First-principles data

HISS predicts that a (010) slab of Mg₂Zn₂Se₃Te in Cm, #8 (6.3 Å thin film) has an electron affinity (EA) of 3.07 eV.

DFT (r2SCAN) gives a neutral Sr vacancy (16-fold site) in SrPd2Ga in R-3m (48-atom cell, from the pure elements) a formation energy of 1.64 eV.